Calculations on Mg3W7N12 (space group P-31m, trigonal) (start: HSE06) with G0W0 from HSE06 with spin-orbit coupling yield a classification margin from one-shot GW of 0.04 eV and a signed inversion gap at the G0W0 level (negative when bands are inverted) of -0.04 eV. Calculations on HfAsTe (space group Immm, orthorhombic) (start: HSE06) with G0W0 from HSE06 with spin-orbit coupling yield a classification margin from one-shot GW of 1.90 eV, a signed inversion gap at the G0W0 level (negative when bands are inverted) of -1.90 eV and a lasting inversion energy from one-shot GW of -1.90 eV. With G0W0 from HSE06 with spin-orbit coupling, we obtain for chalcopyrite ZnGeSb2 (start: HSE06) a classification margin from one-shot GW of 0.45 eV and a signed inversion gap at the G0W0 level (negative when bands are inverted) of 0.45 eV. With G0W0 from HSE06 with spin-orbit coupling, we obtain for InAlTe2 (space group I4/mcm, tetragonal) (start: HSE06) a classification margin from one-shot GW of 1.52 eV and a signed inversion gap at the G0W0 level (negative when bands are inverted) of 1.52 eV. With G0W0 from HSE06 with spin-orbit coupling, we obtain for ZrPtGe (space group Pnma, orthorhombic) (start: HSE06) a classification margin from one-shot GW of 1.10 eV, a signed inversion gap at the G0W0 level (negative when bands are inverted) of -2.17 eV and a lasting inversion energy from one-shot GW of -1.10 eV. Calculations on antimony arsenide (SbAs) (space group C2/m, monoclinic) (start: HSE06) with G0W0 from HSE06 with spin-orbit coupling yield a classification margin from one-shot GW of 0.34 eV, a signed inversion gap at the G0W0 level (negative when bands are inverted) of -0.34 eV and a lasting inversion energy from one-shot GW of -0.34 eV. With G0W0 from HSE06 with spin-orbit coupling, we obtain for BiInTe2 (space group R-3m, rhombohedral) (start: HSE06) a classification margin from one-shot GW of 0.37 eV, a signed inversion gap at the G0W0 level (negative when bands are inverted) of 0.37 eV and a lasting inversion energy from one-shot GW of 0.37 eV.